Simulation summary

formula, space group, case, theory, remark, result, measured
Ba₅Ru₂O₉(O₂), C2/c, -, DFT-r2SCAN, -, net moment 0.00 μB/atom, -
PdSnGe, Cmce, -, DFT-r2SCAN, -, net moment 0.00 μB/atom, -
VWNi₂, P2₁/m, -, DFT-r2SCAN, -, density 11.79 g/cm³; energy above competing phases 51 meV/atom; cohesive energy 5.62 eV/atom; states at Fermi level 0.69 per eV per atom, -
GeSe3, P43, -, DFT-r2SCAN, -, density 4.61 g/cm³; energy above competing phases 12 meV/atom; cohesive energy 3.09 eV/atom, GeSe3 (amorphous): density = 4.355 g/cm³ (293 K)
PtCu₂P₂, I4/mcm, -, r2SCAN+rVV10, -, volume 14.6 Å³/atom, -
ZnCo₃S₄, Pmn2₁, -, DFT-HSE06, -, theoretical band gap 2.82 eV, -
FeNi₆B₃, P6₃mc, (11-20) face, DFT-PBEsol, -, surface energy 2.70 J/m2, -
ThVN₃, Pm-3m, -, DFT-r2SCAN, -, net moment 0.00 μB/atom, -
TiGeMoO₆, P-1, -, r2SCAN+U, -, largest atomic moment 1.07 μB; magnetisation 0.00 T; lead of parallel spins over the best other order -105 meV per magnetic atom, -
Mn₃RuGaSb₅, P3m1, -, r2SCAN+rVV10, the magnetic order is undecided, net moment 1.11 μB/atom, -
CuNiHfO₄, P-1, -, r2SCAN+U, the magnetic order is undecided, net moment 0.14 μB/atom, -
Ba3CaSi2O8, P-3m1, -, DFT-HSE06, -, theoretical least direct gap 6.48 eV, -